Calculated properties

With r2SCAN, we obtain for Mn4Co11Ga5 [R-3m] an average QTAIM atomic volume of Mn of 10.4 Å^3, an average QTAIM atomic volume of Co of 11.9 Å^3 and an average QTAIM atomic volume of Ga of 11.7 Å^3.
With r²SCAN+U, we obtain for RbMnP2O7 [P2_1/c] an average QTAIM atomic volume of Rb of 25.5 Å^3, an average QTAIM atomic volume of Mn of 7.9 Å^3, an average QTAIM atomic volume of P of 2.9 Å^3 and an average QTAIM atomic volume of O of 15.6 Å^3.
With r2SCAN, we obtain for SrAu2S4 [I4_1/a] an average QTAIM atomic volume of Sr of 18.4 Å^3, an average QTAIM atomic volume of Au of 20.6 Å^3 and an average QTAIM atomic volume of S of 24.9 Å^3.
Calculations on YSc2Ni4Ge4 [Immm] with r2SCAN yield an average QTAIM atomic volume of Y of 14.8 Å^3, an average QTAIM atomic volume of Sc of 10.6 Å^3, an average QTAIM atomic volume of Ni of 14.2 Å^3 and an average QTAIM atomic volume of Ge of 19.2 Å^3.
With r2SCAN, we obtain for PbYCuO3 [Cmcm] an average QTAIM atomic volume of Pb of 24.0 Å^3, an average QTAIM atomic volume of Y of 12.5 Å^3, an average QTAIM atomic volume of Cu of 15.9 Å^3 and an average QTAIM atomic volume of O of 14.9 Å^3.
Calculations on Y4AgAu2 [R-3m] with r2SCAN yield an average QTAIM atomic volume of Y of 18.1 Å^3, an average QTAIM atomic volume of Ag of 27.5 Å^3 and an average QTAIM atomic volume of Au of 40.1 Å^3.
Calculations on Mn4Fe2Ga3 [P-3m1] with r2SCAN yield an average QTAIM atomic volume of Mn of 12.5 Å^3, an average QTAIM atomic volume of Fe of 13.1 Å^3 and an average QTAIM atomic volume of Ga of 15.4 Å^3.
Calculations on C7H3Br2NO [P-1] with r²SCAN+rVV10 yield an average QTAIM atomic volume of C of 9.6 Å^3, an average QTAIM atomic volume of H of 4.5 Å^3, an average QTAIM atomic volume of O of 16.0 Å^3, an average QTAIM atomic volume of N of 21.1 Å^3 and an average QTAIM atomic volume of Br of 34.7 Å^3.
Calculations on Pd6AgGe [P4/mmm] with r2SCAN yield an average QTAIM atomic volume of Pd of 15.4 Å^3, an average QTAIM atomic volume of Ag of 15.3 Å^3 and an average QTAIM atomic volume of Ge of 13.2 Å^3.
Calculations on Rb2HfO3 [Cmcm] with r2SCAN yield an average QTAIM atomic volume of Rb of 25.4 Å^3, an average QTAIM atomic volume of Hf of 11.5 Å^3 and an average QTAIM atomic volume of O of 17.8 Å^3.
With r2SCAN, we obtain for LiScSi2O6 [C2/c] an average QTAIM atomic volume of Li of 3.5 Å^3, an average QTAIM atomic volume of Sc of 8.3 Å^3, an average QTAIM atomic volume of Si of 2.7 Å^3 and an average QTAIM atomic volume of O of 15.5 Å^3.
Calculations on Ca2Pt2Si3 [Cmcm] with r2SCAN yield an average QTAIM atomic volume of Ca of 12.6 Å^3, an average QTAIM atomic volume of Pt of 23.3 Å^3 and an average QTAIM atomic volume of Si of 18.8 Å^3.